Calculated properties

Zn<sub>3</sub>H<sub>2</sub>Cl<sub>4</sub> (space group Fdd2) by DFT-r2SCAN → maximum energy harvesting figure of merit e<sub>31</sub>,f²/ε 0.1 GPa
Mg<sub>3</sub>SnP<sub>2</sub>Te<sub>2</sub> (space group P-4m2) by DFT-HSE06 → calculated energy gap 1.5 eV
CrV<sub>2</sub>O<sub>4</sub> (space group I4<sub>1</sub>md) by DFT-r2SCAN → net spin moment 0.0 μB per atom
K<sub>2</sub>FeZrSe<sub>4</sub> (space group P2/m) by DFT-r2SCAN → net spin moment 0.0 μB per atom
CaFe<sub>2</sub>O<sub>5</sub> (space group Pmmn), double counting: following, kelvin: 600 by PBEsol+DMFT at 600 K → percentage of magnetic-ion-derived states at the poorer edge of the DMFT gap E<sub>g</sub>, reported as 0 if E<sub>g</sub> is zero or set by a wide band 44 %
LiLuOF<sub>2</sub> (space group Pbcm) by DFT-PBEsol → E<sub>form</sub> -3.5 eV per atom
Ba2PI (space group R-3m) by DD-RSH-CAM with spin-orbit coupling → calculated energy gap 2.4 eV
LiInGe<sub>2</sub>P<sub>4</sub> (space group I-4) by DFT-HSE06 → calculated E<sub>g</sub> (direct) 2.02 eV
UO<sub>3</sub> (space group C222<sub>1</sub>), spin-unpolarized by DFT-r2SCAN → K<sub>0</sub> 54 GPa
AcTaO<sub>4</sub> (space group Cmc2<sub>1</sub>) by DFT-r2SCAN → net spin moment 0.0 μB per atom
YHfTaO6 (space group C2/c) by DFT-r2SCAN → E<sub>form</sub> -3.5 eV per atom
K<sub>2</sub>Cu<sub>2</sub>ZrTe<sub>4</sub> (space group P4<sub>2</sub>/nnm) by DFT-r2SCAN → mean atomic volume 31 Å3/atom
TiNiBe<sub>4</sub> (space group Cmmm) by DFT-r2SCAN → mean atomic volume 10 Å3/atom
Mn<sub>5</sub>Fe<sub>2</sub>S<sub>8</sub> (space group Pm) by DFT-r2SCAN → mean atomic volume 22 Å3/atom
AgBiCr2O6 (space group R3), transition: Curie by PBE force theorem → force-theorem Weiss temperature 291 K, magnon bandwidth W (force theorem) 92 meV, coefficient D of the long-wavelength magnon dispersion ħω ≈ Dq² from the force theorem 325 meV Å²
K2NaSb (space group F-43m) by HSEsol → E<sub>form</sub> -0.5 eV per atom
Al<sub>2</sub>HfO<sub>5</sub> (space group Cmcm) by DFT-PBE → net spin moment 0.0 μB per atom
Li2ReO3 (space group C2/m) by DFT-r2SCAN → D<sub>calc</sub> 7.99 g/cm3, decomposition energy ΔE<sub>d</sub> (compound minus competing phases) 20 meV atom⁻¹, cohesion energy 5.15 eV per atom
CuBr-IV by r²SCAN+D4 → net spin moment 0.0 μB per atom
SrTc<sub>2</sub>N<sub>4</sub> (space group Cmm2) by DFT-r2SCAN → mean atomic volume 13 Å3/atom
LiVO(PO<sub>4</sub>) (space group Cmme) by r²SCAN+U (remark: the magnetic order is undecided) → net spin moment 0.0 μB per atom
T2-MgAl<sub>2</sub>C<sub>2</sub> by DFT-PBE → K<sub>0</sub> 133 GPa
Mn<sub>3</sub>B (space group P6<sub>3</sub>22) by r²SCAN, by a search for non-collinear orders → total magnetization from a noncollinear calculation 0.00 μB per formula unit
PdPtAl (space group Pnma) by DFT-PBE → G-modulus 54.2 GPa, modulus of elasticity in tension 148 GPa
K<sub>2</sub>MgF<sub>4</sub> (space group I4/mmm) by DFT-HSE06 → calculated energy gap 8.7 eV
Ba3Rh9Zn2In4 (space group Cmmm) by DFT-r2SCAN → E<sub>form</sub> -0.4 eV per atom
RbNiI<sub>3</sub> (space group P6<sub>3</sub>/mmc), transition: Néel by r²SCAN+rVV10 fit to orders → θ<sub>CW</sub> (fit to energies of magnetic configurations) -126 K
LiPbOBr (space group Pnma) by DFT-r2SCAN → D<sub>calc</sub> 5.66 g/cm3, decomposition energy ΔE<sub>d</sub> (compound minus competing phases) -3 meV atom⁻¹, cohesion energy 3.66 eV per atom
Ta3B8 (space group P6/mmm) by DFT-PBE → D<sub>calc</sub> 9.83 g/cm3, decomposition energy ΔE<sub>d</sub> (compound minus competing phases) -4 meV atom⁻¹, cohesion energy 7.31 eV per atom, Fermi-level density of states 0.25 per eV per atom
RbV<sub>2</sub>OSe<sub>2</sub> (space group P4/mmm) by r²SCAN+rVV10 → mean atomic volume 20 Å3/atom
NbVF<sub>6</sub> (space group P-31c) by DFT-PBE → E<sub>form</sub> -2.8 eV per atom
Ni<sub>5</sub>SbO<sub>8</sub> (space group Immm) by r²SCAN+U → maximum spin polarization of the current over all directions 0.0 %, maximum altermagnetic spin splitting 0.00 eV, avg. altermagnetic splitting ΔE<sub>avg</sub> 0.000 eV, altermagnetic (AM) stabilisation energy ΔE = min(E<sub>non</sub>-AM) − min(E<sub>AM</sub>) -2.0 meV per magnetic atom